DFT results

Q: What does MACE-MPA-0 (machine-learned potential) give for monoclinic Si2GeSb3Te9 in No. 8 (remark: doubtful: it includes the strain energy of another functional's geometry)?
A: The energy of mixing from GeSbTe3 and SiSbTe3 in the R3m structure is -1.152 meV/atom.

Task: estimate the MACE-MPA-0 (machine-learned potential) result for SiGe2Sb3Te9 in Cm (remark: doubtful: it includes the strain energy of another functional's geometry).
Answer: energy of mixing from GeSbTe3 and SiSbTe3 in the R3m structure -1.291 meV/atom